Calculated properties

Q: What does DFT-HSE06 give for BaSrCuP2 in Cmc21?
A: The density of states within about 0.2 eV of the Fermi level is 0.411 states/eV per atom.

Task: estimate the SCAN result for hexagonal tin ditelluride in P63mc (ε_biax = -3% in the (0001) plane, all other strains zero) (remark: doubtful).
Answer: density of states within about 0.2 eV of the Fermi level 0.422 states/eV per atom

Q: What does DFT-r2SCAN give for tetragonal BiAuCa in P4/nmm?
A: The density of states within about 0.2 eV of the Fermi level is 0.211 states/eV per atom.

Task: estimate the DFT-r2SCAN result for monoclinic Ag2InSb in P21/m.
Answer: density of states within about 0.2 eV of the Fermi level 0.334 states/eV per atom

Q: What does DFT-r2SCAN give for orthorhombic Ba3Ge2Si2 in Immm (biaxial ε∥ = +2.25%, (001) plane)?
A: The density of states within about 0.2 eV of the Fermi level is 0.518 states/eV per atom and the mean in-plane stress, positive in tension is 1.942 GPa.

Task: estimate the vdW-DF-cx result for rhombohedral Ru3Se4 in R-3m.
Answer: density of states within about 0.2 eV of the Fermi level 1.159 states/eV per atom

Q: What does DFT-r2SCAN give for tetragonal Cu2PtSc2 in I4/mmm (-2.4% strain along the [110] axis, no transverse cell relaxation)?
A: The density of states within about 0.2 eV of the Fermi level is 0.351 states/eV per atom, the energy relative to the unstrained cell is 6.924 meV/atom and the uniaxial stress, positive in tension is -5.921 GPa.

Task: estimate the TASK result for rhombohedral TaSnTiS6 in R3 (ε_biax = +1.6% in the (0001) plane, all other strains zero).
Answer: density of states within about 0.2 eV of the Fermi level 0.200 states/eV per atom

Q: What does DFT-PBEsol give for hexagonal In3Zn2Y3 in P-62m?
A: The density of states within about 0.2 eV of the Fermi level is 0.609 states/eV per atom.

Q: What does PBEsol+SOC give for tetragonal Ni2PdTa in P4/mmm?
A: The density of states within about 0.2 eV of the Fermi level is 1.256 states/eV per atom.

Task: estimate the TM result for C15 uranium dialuminide (+3% uniaxial strain parallel to [001]).
Answer: density of states within about 0.2 eV of the Fermi level 1.665 states/eV per atom, spin polarisation near the Fermi level 45.92 %, largest spin moment on one atom 2.318 μB, energy relative to the unstrained cell 9.772 meV/atom and uniaxial stress, positive in tension 5.508 GPa

Q: What does LAK give for tetragonal Ru3CrLa2P4 in P-4m2 (remark: doubtful)?
A: The density of states within about 0.2 eV of the Fermi level is 0.495 states/eV per atom, the spin polarisation near the Fermi level is -1.16 % and the largest spin moment on one atom is 3.415 μB.